Simulation summary

Task: estimate the DFT (PBEsol) result for Pd4Te in P-421c (remark: without LO-TO splitting).
Answer: top zone-centre optical mode 229 cm⁻¹

Task: estimate the DFT (PBEsol) result for Ni3PtCo2 in Amm2 (remark: without LO-TO splitting).
Answer: top zone-centre optical mode 285 cm⁻¹